DFT results

compound	system	theory	remark	O-Sr interatomic distance at the saddle point, longer of two bonds the reaction breaks [angstrom]	minimum possible magnitude of the TS imaginary frequency [cm⁻¹]
hydroxylated tetragonal SrTiO3(001), SrO-ended, with 3.3 OH that bridge two Sr and 3.3 lattice OH per nm²	etch step *Sr + *OH + HF(g) + H2O(g) → *Sr-F + H2O(g) + H2O(g) (HF turning OH into H2O, with H2O as the proton's relay, with its F going to Sr), 1.21 nm² cell	r²SCAN+rVV10	the saddle covers only a later part of the step; the saddle may be that of another motion; the surface is metastable, as it has a lower form	4.14	55